Calculations on an In atom (bonded to 6 O at 2.08 to 2.54 Å) in amorphous 2:3:1 indium-gallium-zinc oxide (defect-free, quenched sample 7) with LAK on r²SCAN geometries (remark: such values missed their lab check, which had only other elements; a learned potential made the glass) yield a C_Q (e²qQ/h) of ¹¹⁵In of 287 MHz.
Calculations on an In atom (bonded to 4 O at 2.03 to 2.15 Å) in amorphous In-Zn oxide (In:Zn = 5:1) (defect-free, quenched sample 7) with r²SCAN with semicore states (remark: such values missed their lab check, which had only other elements; a learned potential made the glass) yield a C_Q (e²qQ/h) of ¹¹⁵In of -260 MHz.
Calculations on an In atom (bonded to 5 O; 3.67 Å from the defect) at interstitial H (charge -1; as H on metal; nearest metals In at 1.8 Å, Ga at 2.3 Å, In at 2.9 Å, In at 2.9 Å and In at 3.7 Å) in amorphous 10:1:1 indium-gallium-zinc oxide with LAK on r²SCAN geometries (remark: such values missed their lab check, which had only other elements; a learned potential made the glass; usually not the lowest form at this charge; the sign means little, as η is near 1) yield a C_Q (e²qQ/h) of ¹¹⁵In of 134 MHz.
Calculations on an In atom (bonded to 6 O at 2.14 to 2.24 Å) in a-In-Zn-O (cation ratio In:Zn = 1:2) (defect-free, quenched sample 5) with r²SCAN with semicore states (remark: such values missed their lab check, which had only other elements; a learned potential made the glass) yield a C_Q (e²qQ/h) of ¹¹⁵In of -157 MHz.
Calculations on an In atom (bonded to 5 O and 1 H; to 5 O without the defect; 2.06 Å from the defect) at an O vacancy with one H 2.0 Å away (charge -1; as H on metal; the missing O was bonded to 1 In, 1 Ga and 1 Zn; the metals nearest to the vacant site are Zn at 1.6 Å, Ga at 1.7 Å, In at 2.3 Å, Zn at 3.4 Å and In at 3.4 Å) in amorphous In-Ga-Zn oxide (In:Ga:Zn = 5:1:6) with r2SCAN (remark: such values missed their lab check, which had only other elements; a learned potential made the glass; it may ionize in a larger cell; metals trap two of the electrons, and in HSE06 such forms are almost never as stable as charge +1) yield a C_Q (e²qQ/h) of ¹¹⁵In of -160 MHz and an asymmetry parameter η of the electric field gradient tensor of 0.21.
Calculations on an In atom (bonded to 5 O; to 6 O without the defect; 2.10 Å from the defect) at an O vacancy with one H 3.3 Å away (charge -1; as H on metal; the missing O was bonded to 3 In and 1 Zn; the metals nearest to the vacant site are In at 1.7 Å, In at 2.1 Å, In at 2.5 Å, In at 2.7 Å and Zn at 3.7 Å) in amorphous 3:1:2 indium-gallium-zinc oxide with LAK on r²SCAN geometries (remark: such values missed their lab check, which had only other elements; a learned potential made the glass; it may ionize in a larger cell; metals trap two of the electrons, and in HSE06 such forms are almost never as stable as charge +1; the sign means little, as η is near 1) yield a C_Q (e²qQ/h) of ¹¹⁵In of 195 MHz.
Calculations on an In atom (with a share of the trapped electrons; neighbours O at 2.12, 2.20 and 2.26 Å; nearest metal Ga at 2.88 Å; 1.81 Å from the defect) at an O vacancy (charge 0; the missing O was bonded to 2 In and 2 Ga; nearest metals In at 1.8 Å, Ga at 1.8 Å, In at 2.1 Å, Ga at 2.3 Å and Ga at 3.7 Å) in amorphous In-Ga oxide (In:Ga = 2:1) with LAK on r²SCAN geometries (remark: such values missed their lab check, which had only other elements; a learned potential made the glass) yield a C_Q (e²qQ/h) of ¹¹⁵In of -355 MHz and an asymmetry parameter η of the electric field gradient tensor of 0.72.
With LAK on r²SCAN geometries, we obtain for an In atom (bonded to 5 O at 2.05 to 2.18 Å) in amorphous In-Zn oxide (In:Zn = 2:1) (defect-free, quenched sample 4) (remark: such values missed their lab check, which had only other elements; a learned potential made the glass) a C_Q (e²qQ/h) of ¹¹⁵In of -137 MHz.
Calculations on an In atom (bonded to 7 O; to 6 O without the defect; 2.78 Å from the defect) at interstitial H (charge +1; as a hydroxyl; nearest metals Zn at 2.4 Å, In at 2.7 Å, In at 2.8 Å, Zn at 2.9 Å and Ga at 3.2 Å) in amorphous In-Ga-Zn oxide (In:Ga:Zn = 1:4:1) with HSE06 on r²SCAN geometries (remark: such values missed their lab check, which had only other elements; a learned potential made the glass) yield a C_Q (e²qQ/h) of ¹¹⁵In of -326 MHz.
Calculations on an In atom (bonded to 5 O; 3.10 Å from the defect) at an O vacancy (charge +2; the missing O was bonded to 1 In, 1 Ga and 1 Zn; nearest metals Zn at 2.7 Å, Zn at 2.7 Å, Ga at 2.8 Å, In at 3.1 Å and Ga at 3.6 Å) in amorphous In-Ga-Zn oxide (In:Ga:Zn = 2:1:2) with LAK on r²SCAN geometries (remark: such values missed their lab check, which had only other elements; a learned potential made the glass; includes a lasting rearrangement of the glass) yield a C_Q (e²qQ/h) of ¹¹⁵In of 248 MHz.
With r2SCAN, we obtain for an In atom (bonded to 5 O; to 4 O without the defect; 2.84 Å from the defect) at interstitial H (charge -1; as a hydroxyl; nearest metals In at 2.7 Å, In at 2.8 Å, In at 2.9 Å, In at 3.2 Å and In at 3.7 Å) in amorphous In2O3 (remark: such values missed their lab check, which had only other elements; a learned potential made the glass; metals trap two of the electrons, and in HSE06 such forms are almost never as stable as charge +1) a C_Q (e²qQ/h) of ¹¹⁵In of 101 MHz and an asymmetry parameter η of the electric field gradient tensor of 0.86.
Calculations on an In atom (neighbours O at 2.15, 2.17, 2.19, 2.40 and 2.59 Å; H at 1.71 Å; nearest metal Zn at 3.00 Å; 1.71 Å from the defect) at an O vacancy holding one H (charge -1; as H on metal; the missing O was bonded to 1 In and 2 Ga; nearest metals Ga at 1.7 Å, Ga at 1.8 Å, In at 2.4 Å, Zn at 2.8 Å and Zn at 3.2 Å) in InGaZnO4 in the amorphous state with r2SCAN (remark: such values missed their lab check, which had only other elements; a learned potential made the glass; metals trap two of the electrons, and in HSE06 such forms are almost never as stable as charge +1) yield a C_Q (e²qQ/h) of ¹¹⁵In of -451 MHz and an asymmetry parameter η of the electric field gradient tensor of 0.66.
With LAK on r²SCAN geometries, we obtain for an In atom (bonded to 5 O at 2.06 to 2.32 Å) in amorphous 3:1:1 indium-gallium-zinc oxide (defect-free, quenched sample 8) (remark: such values missed their lab check, which had only other elements; a learned potential made the glass; the sign means little, as η is near 1) a C_Q (e²qQ/h) of ¹¹⁵In of 115 MHz.
Calculations on an In atom (bonded to 6 O; 3.42 Å from the defect) at an O vacancy holding two H (charge 0; as two H on metals; the missing O was bonded to 2 In and 2 Ga; nearest metals Ga at 1.6 Å, Ga at 1.9 Å, In at 2.9 Å, In at 3.4 Å and In at 3.5 Å) in amorphous 3:2:1 indium-gallium-zinc oxide with HSE06 on r²SCAN geometries (remark: such values missed their lab check, which had only other elements; a learned potential made the glass; includes a lasting rearrangement of the glass) yield a C_Q (e²qQ/h) of ¹¹⁵In of -167 MHz.
Calculations on an In atom (bonded to 5 O; 3.43 Å from the defect) at interstitial H (charge -1; as a hydroxyl; nearest metals Ga at 2.4 Å, Ga at 2.4 Å, Ga at 2.5 Å, In at 2.6 Å and Ga at 3.1 Å) in amorphous In-Ga oxide (In:Ga = 1:2) with LAK on r²SCAN geometries (remark: such values missed their lab check, which had only other elements; a learned potential made the glass; metals trap two of the electrons, and in HSE06 such forms are almost never as stable as charge +1; includes a lasting rearrangement of the glass) yield a C_Q (e²qQ/h) of ¹¹⁵In of -214 MHz.
Calculations on an In atom (bonded to 5 O; 3.96 Å from the defect) at an O vacancy (charge +2; the missing O was bonded to 3 In and 1 Ga; nearest metals In at 1.9 Å, In at 2.2 Å, Ga at 2.4 Å, In at 2.6 Å and In at 3.3 Å) in a-In-Ga-O (cation ratio In:Ga = 3:1) with LAK on r²SCAN geometries (remark: such values missed their lab check, which had only other elements; a learned potential made the glass) yield a C_Q (e²qQ/h) of ¹¹⁵In of 192 MHz.